Calculated properties

DFT-HSE06 predicts that Cs4Pb5 in I4 has a computed Eg of 1.1 eV. DFT-PBE gives RbLiF2 in C2/c an E_form of -2.8 eV per atom. r²SCAN+rVV10 gives monoclinic NiMnO4H2 in #14 a largest atom-resolved magnetic moment of 2.48 Bohr magnetons, a magnetisation μ0M of 0.20 T and a ferromagnetic stabilization energy relative to the lowest competing magnetic order of -31 meV per magnetic atom. r²SCAN+U gives NiTiF6 in P-31c a ρ_calc of 3.83 g/cm3 and an energy above the lowest-energy combination of other phases of 7 meV/atom.